DFT results

Calculations on the (Al(Si)–Li(i)) defect complex in α-quartz SiO2 (energetically preferred configuration in each charge state) with r2SCAN meta-GGA (remark: not checked against measurements) yield a relaxation volume (charge 0) of 15.1 Å³, a slope of the formation energy with tensile biaxial strain in the (001) plane (charge 0) of -79 meV/%, a slope of the formation energy with tensile strain under uniaxial stress along [100] (charge 0, minimum over orientations) of -43 meV/% and a slope of the formation energy with tensile strain under uniaxial stress along [100] (charge 0, maximum over orientations) of -12 meV/%.
With r2SCAN meta-GGA, we obtain for the (B(Be)–F(O)) defect complex in wurtzite BeO (energetically preferred configuration in each charge state) (remark: not checked against measurements) a relaxation volume (charge +1, Fermi level at the valence band top) of 3.0 Å³, a relaxation volume (charge +1, Fermi level at the conduction band bottom) of 10.9 Å³, a slope of the formation energy with tensile biaxial strain in the (001) plane (charge +1, Fermi level at the valence band top) of -49 meV/%, a slope of the formation energy with tensile strain under uniaxial stress along [100] (charge +1, Fermi level at the valence band top, minimum over orientations) of -51 meV/% and a slope of the formation energy with tensile strain under uniaxial stress along [100] (charge +1, Fermi level at the valence band top, maximum over orientations) of 46 meV/%.
With HSE06 hybrid DFT, we obtain for the (Ge(Zr)–N(O)) defect complex in baddeleyite (ZrO2) (energetically preferred configuration in each charge state) (remark: not checked against measurements) a relaxation volume (charge -1, Fermi level at the valence band top) of 0.5 Å³, a relaxation volume (charge -1, Fermi level at the conduction band bottom) of 1.1 Å³, a slope of the formation energy with tensile biaxial strain in the (001) plane (charge -1, Fermi level at the valence band top) of 8 meV/% and a slope of the formation energy with tensile strain under uniaxial stress along [100] (charge -1, Fermi level at the valence band top) of -73 meV/%.
With HSE06 hybrid DFT, we obtain for Ga on As's site next to interstitial Li in zinc-blende GaAs (space group F-43m) (in its lowest form at each charge) a relaxation volume (charge 0) of 11.7 Å³, a slope of the formation energy with tensile biaxial strain in the (001) plane (charge 0, minimum over orientations) of -74 meV/%, a slope of the formation energy with tensile biaxial strain in the (001) plane (charge 0, maximum over orientations) of -54 meV/%, a slope of the formation energy with tensile strain under uniaxial stress along [110] (charge 0, minimum over orientations) of -51 meV/% and a slope of the formation energy with tensile strain under uniaxial stress along [110] (charge 0, maximum over orientations) of -2 meV/%.